First-principles data

Compound & System & Method & Remark & Shift of the vacuum level by the adsorbate (relative to the adsorbate-free surface) [eV] \\
\hline
amorphous SiO2 with 4.1 Si-CH3 per nm² & reacted acetylacetone (enol) (turned into C6H11O2 (with CH3 from the slab, on Si)), coverage 0.69 per nm² & r2SCAN on r2SCAN+rVV10 geometries & one small patch, and a learned potential made the glass; other products may be lower & 0.31 \\